{"compound": "MnPtNi6", "space_group": "Pmm2", "method": "MACE-MPA-0 (machine-learned potential)", "remark": "without LO-TO splitting", "top zone-centre optical mode [1/cm]": 261}
{"compound": "CaHgOS", "space_group": "P63mc, no. 186", "system": "-1.6% biaxial strain in the (0001) plane", "method": "SevenNet-0 (machine-learned potential)", "remark": "without LO-TO splitting", "top zone-centre optical mode [1/cm]": 467}